Simulation summary

clean molybdenum (110) surface, Mo(CO)6 adsorbed on a full inhibitor layer of pyrrole (bound by pyrrole → C4H4N* + ½ H2; 4.6 per nm²), 1.54 nm² cell | r2SCAN+rVV10 | d_min(O_molecule–H_inhibitor) 2.42 Å | z(Mo, precursor) − z(top heavy atom, undisturbed layer) 2.2 Å | adsorbate net charge from Bader analysis -0.04 e
the gas-phase ion-pair formation e⁻ + ReOF4 → ReF4⁺ + O⁻ + e⁻ | PBE0-D3(BJ)//ωB97X-D3(BJ) (remark: not checked against measurements) | thermochemical onset at 0 K 14.48 eV
o-HfO₂ (space group Pca2₁, no. 29), O monovacancy, charge +1, spin 1/2, on the O site with 3 Hf at a mean 2.10 Å, about C1 symmetry, nucleus: O with 4 Hf at 2.12 to 2.29 Å, 2.12 Å from the atom with the most spin | DD-PBE0 on HSE06 geometries (remark: the electron may be partly the host's own) | ¹⁷O Fermi contact term -12.1 MHz | A_dip(¹⁷O) (A∥ = A_iso + 2A_dip) -1.97 MHz | ¹⁷O NQCC -1.15 MHz | site spin magnetisation (Voronoi-cell integration) 0.013 electrons
a-SiO₂ with an OH site density of 4.1 sites/nm², reaction [C2H3O2]* + Ru(EtCp)2 → EtCp* + [C2H3O2]Ru(EtCp) (Ru(EtCp)2 = bis(ethylcyclopentadienyl)ruthenium) at a full inhibitor layer of acetic acid (bound by AcOH + OH* → C2H3O2* + H2O; 3.4 per nm²), less one molecule per cell,, 1.45 nm² cell | rev-vdW-DF2//r2SCAN+rVV10 (remark: not checked against measurements; one patch of a glass that a learned potential made; the slab has a lower form) | final-state energy with products adsorbed, relative to reactants at infinite separation 1.46 eV | overall reaction energy, separated reactants to separated products 2.70 eV
antiperovskite Sc₃PbB, r2SCAN structure | HSE06 | G/A (ballistic) across (001) 0.0790 ×10¹⁵ S/m² | G/A (ballistic) across (110) 0.0772 ×10¹⁵ S/m² | G/A (ballistic) across (111) 0.0796 ×10¹⁵ S/m²
an isolated pair of neutral N and Os atoms, lowest electronic state found, relative to the separate atoms | scalar-relativistic PBE0 (remark: not checked against measurements) | V(r = 0.5 Å) 794.6 eV | V(r = 0.6 Å) 435.8 eV | V(r = 0.7 Å) 240.7 eV
one Mo atom on free-standing pristine monolayer 1H-MoS2 | r2SCAN+rVV10 (remark: this method missed its lab check; a lower state that displaces an atom of the sheet isn't counted) | binding strength at the deepest site, measured from the isolated atom (positive if bound) 1.66 eV | adsorption energy at the most stable site relative to bulk Mo, negative if more stable than the bulk 4.33 eV
product complex of the gas-phase reaction Si(CH3)3(NHSi(CH3)3) + HOSiH2OSiH2OH → Si(CH3)3(OSiH2OSiH2OH) + Si(CH3)3(NH2), singlet; path: proton relay through the neighboring OH; second reactant: a molecular model of a pair of neighbouring silanols; surface modeled: silica | ωB97X-D3(BJ) | entropy relative to the separated reactants at 298 K and 1 bar -191.0 J/(mol K) | Σq_Hirshfeld (atoms of reactant 1) 0.20 e